Calculations on the reaction Si-C + HF → Si-F + H-C of one molecule with one Si-C bond in amorphous silicon oxycarbide with 9% C and no H (modelled as Si42C10O64) (at one 2.05 Å bond picked for a low transition state, with the attacked Si bonded to 2 O and 2 C, and the leaving C to 4 Si at angles of 100°, 101° and 113° to the bond, in the product) with r2SCAN+rVV10 (remark: the glass is a bond-switching model) yield a leaving-group distance d(Si–C_lg) at the attacked Si of 3.38 Å, a Si(attacked)–F(molecule) distance of 1.61 Å, an interatomic distance between the reacting molecule's F and the migrating H of 3.79 Å and a distance of the transferred hydrogen atom from the leaving carbon atom of 1.10 Å.